compound  case  theory  remark  ΔE_seg for the lowest-energy segregation site, bulk CuAl₂ substitutional reference (negative = attractive) [eV]
W on Cu sites at the (211) twin boundary in θ-CuAl₂  one solute per 0.74 nm² of boundary area  DFT-PBEsol  not checked against measurements  -0.61